Si-H oxidation in Si(SiH3)(OH)2-H by H2O2 with HF in water (Si cluster model) (stepwise oxidation mechanism, with 3 additional explicit waters, etchant as a preformed complex at 1 M) was studied in LC-ωPBE-D3(BJ)/SMD//B3LYP-D4 (remark: this method missed its lab check), where its Gibbs energy barrier at 25 °C (largest rise from the reactants or any minimum reached first) equals 131.5 kJ/mol and its log10 of the Eyring rate per bond in s⁻¹ (25 °C, 1 mol/L of preassociated etchant) equals -10.3. Within LC-ωPBE-D3(BJ)/SMD//B3LYP-D4, the aqueous cleavage of the Si-Si bond of SiF3-SiH3 (a cluster model of silicon) by HF2⁻ with NH4⁺ (3 further explicit waters, etchant at 1 mol/L, its parts already together, an alternative to the lowest path found, associative path) (remark: this method missed its lab check) is found to have a Gibbs energy barrier at 25 °C (largest rise from the reactants or any minimum reached first) of 80.8 kJ/mol. Within PBE0-D3(BJ)/SMD//B3LYP-D4, the aqueous HO2⁻ etch step that breaks the Al-O bond of the Al2O3 model cluster Al(OH)2(H2O)-OAl(OH)2(H2O) but not the etchant's O-O bond (1 M etchant, 3 more waters treated explicitly, bond from the metal to the incoming group forms first) (remark: this method missed its lab check; the metal has fewer neighbors than in many solids, so may react far more easily than its film; the metal may hold too few waters; ωB97M-V's barriers on metals are below measured ones; forms with a further bridge, which can be much lower, were left out) is found to have a Gibbs energy barrier at 25 °C (largest rise from the reactants or any minimum reached first) of 43.3 kJ/mol and a log10 of the Eyring rate per bond in s⁻¹ (25 °C, 1 mol/L of etchant) of 5.2. Within PBE0-D3(BJ)/SMD//B3LYP-D4, the aqueous cleavage of the Si-Br bond of Si(SiH3)3-Br (a cluster model of silicon after a halogen's etch) by OH⁻ (6 further explicit waters, etchant at 1 mol/L, direct path with no adduct) (remark: this method missed its lab check; rough, as its top isn't a saddle) is found to have a Gibbs energy barrier at 25 °C (largest rise from the reactants or any minimum reached first) of 33.6 kJ/mol and a log10 of the Eyring rate per bond in s⁻¹ (25 °C, 1 mol/L of etchant) of 6.9. Within ωB97M-V/SMD//B3LYP-D4, splitting of Si(OH)3–CH3 (a cluster mimicking low-k organosilica) at the Si–C bond by HF under aqueous conditions (explicit solvation by 6 further H2O, 1 mol dm⁻³ etchant, associative mechanism as an alternative to the lowest route found) (remark: this method missed its lab check) is found to have a Gibbs energy barrier at 25 °C (largest rise from the reactants or any minimum reached first) of 167.2 kJ/mol. the aqueous oxidation of the Si-H bond of Si(GeH3)(SiH3)2-H (a cluster model of SiGe) by H2O2 (3 further explicit waters, etchant at 1 mol/L, multistep oxidation) was studied in LC-ωPBE-D3(BJ)/SMD//B3LYP-D4 (remark: this method missed its lab check), where its Gibbs energy barrier at 25 °C (largest rise from the reactants or any minimum reached first) equals 166.9 kJ/mol and its log10 of the Eyring rate per bond in s⁻¹ (25 °C, 1 mol/L of etchant) equals -16.4. aqueous-phase scission of the zirconium–oxygen bond in Zr(OH)3-OZr(OH)3 (a molecular model for ZrO2) by HF (1 M etchant, 6 more waters treated explicitly, bond from the metal to the incoming group forms first) was studied in PBE0-D3(BJ)/SMD//B3LYP-D4 (remark: this method missed its lab check; the vibrations don't confirm a saddle; the metal has fewer neighbors than in many solids, so may react far more easily than its film; the metal may hold too few waters; ωB97M-V's barriers on metals are below measured ones; forms with a further bridge, which can be much lower, were left out), where its Gibbs energy barrier at 25 °C (largest rise from the reactants or any minimum reached first) equals 38.5 kJ/mol and its log10 of the Eyring rate per bond in s⁻¹ (25 °C, 1 mol/L of etchant) equals 6.0. Within ωB97M-V/SMD//B3LYP-D4, Si-H bond breaking by aqueous NH2O⁻ etchant on silicon (Si(SiH3)2(OH)-H cluster model) (3 additional explicit water molecules, 1 M etchant, associative mechanism) (remark: this method missed its lab check) is found to have a Gibbs energy barrier at 25 °C (largest rise from the reactants or any minimum reached first) of 53.9 kJ/mol, a log10 of the Eyring rate per bond in s⁻¹ (25 °C, 1 mol/L of etchant) of 3.3 and a log10 of the second-order Eyring rate constant per bond in L mol⁻¹ s⁻¹ (25 °C, dilute limit) of 6.8.